diamond-cubic germanium (No. 227), titanium at an interstitial site (Ti_i), at the measured lattice, charge +1, spin 3/2, about Td symmetry, nucleus: Ti with 10 Ge at 2.57 to 2.88 Å, part of the defect and with the most spin by PBEsol on HSE06 geometries (remark: transition-metal guests' couplings missed their lab check; the orbital term is left out, and may be large) => A_dip(⁴⁷Ti) (A∥ = A_iso + 2A_dip) 0.00 MHz